DFT results

compound & space group & system & theory & remark & result \\
\hline
orthorhombic IrPtRu4W2 & Amm2, #38 & - & DFT-r2SCAN & - & formation energy -0.25 eV/atom \\
D022 Al3V (100) & I4/mmm, #139 & t_film = 7.5 Å & DFT-PBEsol & - & mean distance to the nearest neighbour 2.638 Å; distance between the film's outermost nuclei 5.758 Å; shortest distance between two atoms 2.576 Å \\
tetragonal BiNbO4 & I4_1/a, #88 & - & HSE06+BSE & - & binding energy of the lowest direct exciton 0.329 eV; energy of the lowest bright exciton 4.030 eV; refractive index at 589 nm with excitons 2.608 \\
rhombohedral Ge2N4Sn & R3m, #160 & - & DFT (LDA) & doubtful: it includes the strain energy of another functional's geometry & formation energy -0.19 eV/atom \\